When WCl5 adsorbed on a full inhibitor layer of bis(dimethylamino)dimethylsilane (bound by SiMe2(NMe2)2 → SiC4H12N* + C2H6N*; 1.1 per nm²), less one molecule per cell, on clean TiN(100) (1.78 nm² cell) is calculated with rev-vdW-DF2//r2SCAN+rVV10 (remark: not checked against measurements; its electronic state is in doubt), the molecular E_ads, negative for exothermic adsorption is -5.43 eV. We ran r2SCAN+rVV10 on MoO2Cl2 adsorbed on a full inhibitor layer of ethanol (bound by EtOH + OH* → C2H5O* + H2O; 3.4 per nm²), less one molecule per cell, on OH-terminated amorphous SiO2 (4.1 OH nm⁻²) (1.45 nm² cell) (remark: not checked against measurements; one patch of a glass that a learned potential made; the slab has a lower form) and found that its molecular E_ads, negative for exothermic adsorption is -0.72 eV. When HfI4 adsorbed on a full inhibitor layer of ethanol (bound by EtOH → C2H5O* + ½ H2; 4.7 per nm²), less one molecule per cell, on Cu (111), bare (1.48 nm² cell) is calculated with r2SCAN+rVV10 (remark: not checked against measurements; the inhibitors move aside, over an unknown barrier), the molecular E_ads, negative for exothermic adsorption is -3.66 eV. When (cyclopentadienyl)tris(dimethylamido)hafnium adsorbed on a full inhibitor layer of butylphosphonic acid (bound by BuPO3H2 → PC4H10O3* + ½ H2; 5.4 per nm²), less one molecule per cell, on W (110), bare (1.48 nm² cell) is calculated with optB88-vdW//r2SCAN+rVV10 (remark: not checked against measurements; the reference layer relaxed to a lower form), the molecular E_ads, negative for exothermic adsorption is -0.80 eV. When tricarbonyl(cycloheptatriene)molybdenum adsorbed on Pt (111), bare (1.07 nm² cell) is calculated with r2SCAN+rVV10 (remark: a lower, reacted state exists; crowded by its periodic images; its electronic state is in doubt; the adsorbed molecule has a nearly broken bond), the molecular E_ads, negative for exothermic adsorption is -4.40 eV. We ran optB88-vdW//r2SCAN+rVV10 on HfCl4 adsorbed on a full inhibitor layer of benzenethiol (bound by PhSH → C6H5* + S* + ½ H2; 1.9 per nm²), less one molecule per cell, on Ru (0001), bare (1.57 nm² cell) (remark: not checked against measurements) and found that its molecular E_ads, negative for exothermic adsorption is -2.37 eV. We ran HSE06-D3(BJ)//r2SCAN+rVV10 on HfCl4 adsorbed on a full inhibitor layer of acetic acid (bound by AcOH + NH2* → C2H3O2* + NH3; 4.3 per nm²), less one molecule per cell, on amorphous Si3N4 with 4.3 NH2 and 4.3 NH per 100 Å² of surface (1.16 nm² cell) (remark: not checked against measurements; one patch of a glass that a learned potential made; the slab has a lower form) and found that its molecular E_ads, negative for exothermic adsorption is -2.22 eV. We ran rev-vdW-DF2//r2SCAN+rVV10 on HfCl4 adsorbed on a full inhibitor layer of ethanol (bound by EtOH + OH* → C2H5O* + H2O; 5.4 per nm²) on amorphous Al2O3 with 7.2 OH per nm² (1.11 nm² cell) (remark: not checked against measurements; one patch of a glass that a learned potential made; the slab has a lower form) and found that its molecular E_ads, negative for exothermic adsorption is -0.67 eV. When (cyclopentadienyl)tris(dimethylamido)hafnium adsorbed on a full inhibitor layer of 1,3-dimethylimidazol-2-ylidene (bound by IMe + H* → C5H9N2*; 0.8 per nm²) on amorphous HfO2 with 6.7 OH per nm² (1.19 nm² cell) is calculated with r2SCAN+rVV10 (remark: not checked against measurements; it binds more strongly between the inhibitors; one patch of a glass that a learned potential made), the molecular E_ads, negative for exothermic adsorption is -1.37 eV. When H2O adsorbed on a full inhibitor layer of acetic acid (bound by AcOH + OH* → C2H3O2* + H2O; 5.7 per nm²) on wurtzite CoO(0001) with 5.7 bridging OH per nm² (a model of native cobalt oxide) (1.40 nm² cell) is calculated with rev-vdW-DF2//r2SCAN+rVV10 (remark: r2SCAN+rVV10 missed its lab check on layers' densities and losses; this method nearly closes the oxide's gap), the molecular E_ads, negative for exothermic adsorption is -0.56 eV. We ran rev-vdW-DF2//r2SCAN+rVV10 on HfCl4 adsorbed on a full inhibitor layer of (dimethylamino)trimethylsilane (bound by SiMe3(NMe2) + H* → SiC3H9* + C2H7N; 2.5 per nm²) on disordered RuO2 on Ru(0001) with an OH density of 3.8 nm⁻² (ruthenium native-oxide model) (1.57 nm² cell) (remark: not checked against measurements; its electronic state is in doubt; one patch of a glass that a learned potential made) and found that its molecular E_ads, negative for exothermic adsorption is -0.35 eV. We ran RPBE//r2SCAN+rVV10 on H2 adsorbed on a full inhibitor layer of benzenethiol (bound by PhSH → C6H5* + S* + ½ H2; 2.0 per nm²) on Mo (110), bare (1.54 nm² cell) (remark: r2SCAN+rVV10 missed its lab check on layers' densities and losses) and found that its molecular E_ads, negative for exothermic adsorption is 0.05 eV.